Calculations on a neutral Al-site vacancy (v(Al)) in V3Al in No. 225 (32 atoms/cell) with r2SCAN (remark: doubtful: the average over energy may be far from the value at the Fermi level itself, and can even change the other way) yield an electronic density of states near the Fermi level (within about 0.4 eV) of 1.061 states/eV per atom. With r2SCAN, we obtain for Sn-site In (InSn) in Ga5AlSn in No. 123 (on 1 of 4 sublattice sites) an electronic density of states near the Fermi level (within about 0.4 eV) of 0.363 states/eV per atom. Calculations on a neutral Ga-on-In antisite in InGa2AlP4 in I-4 (40-atom cell) with HSE06 yield a computed widest gap in the density of states around EF of 2.362 eV and a computed occupied-unoccupied gap of 2.362 eV. With r2SCAN, we obtain for the (010) surface of HgTl2SnI4 in No. 12 (9.3 Å thick) a conduction band minimum below the vacuum level of 3.3 eV. Calculations on Li2YLuF8 in No. 82 with WC yield a θD^el of 340.9 K. Calculations on the (100) surface of ScAu3 in No. 59 (4.8 Å thick) with HSE03 (remark: doubtful: it includes the strain energy of another functional's geometry) yield a specific surface energy of 0.9 J/m^2. Calculations on the (0001) surface of MgGa2 in No. 194 (6.8 Å thick) with PBEsol (remark: doubtful: the cells may differ in a second way, such as a distortion that only some of them made, so their differences needn't come from the stated change) yield an electronic density of states near the Fermi level (within about 0.2 eV) of 0.384 states/eV per atom. With r2SCAN, we obtain for a neutral C-site vacancy (VC) in Al4CN2O in No. 121 (40-atom cell, chemical potentials of the pure elements) a formation energy of 4.3 eV. With r2SCAN+D3(BJ)-ATM, we obtain for the neutral W self-interstitial (W(i)) in Ta2W3S5Se5 in No. 8 (30-atom cell, chemical potentials of the pure elements) a formation energy of 1.6 eV. Calculations on the neutral Zr self-interstitial (Zr(i)) in Zr3TaSe7Te in No. 8 (36 atoms/cell) with r2SCAN+D3(BJ) yield an electronic density of states near the Fermi level (within about 0.4 eV) of 0.309 states/eV per atom. With HISS, we obtain for the (100) surface of SrCuCo2F8 in No. 65 (10.2 Å thick) a conduction band minimum below the vacuum level of 4.5 eV. With HSE12s, we obtain for the (010) surface of Au3AgSn2 in No. 63 (7.6 Å thick) (remark: doubtful) an electron work function of 4.1 eV. With r2SCAN+SOC, we obtain for the (010) surface of Mo2N3 in Cm (17.1 Å film) (remark: doubtful: it includes the strain energy of another functional's geometry) a specific surface energy of 2.5 J/m^2. With r2SCAN, we obtain for Zn-site Cu (CuZn) (site 5 of 6) in Cd2Zn6S5Te3 in No. 156 (on 1 of 18 sublattice sites) a lattice constant a of 4.050 Å, a lattice parameter c of 27.08 Å, an average of the 4 shortest interatomic distances from the doping site of 2.454 Å and a lattice volume change on a per-atom basis of -0.824 %. Calculations on Hf2FeCu in No. 123 with r2SCAN yield a V/N of 16 Å³ per atom. Calculations on Ga-site Si (SiGa) in Ta4GaC3 in No. 194 (x_Si = 16.7%) with r2SCAN+D3(BJ) yield an electronic density of states near the Fermi level (within about 0.4 eV) of 0.311 states/eV per atom.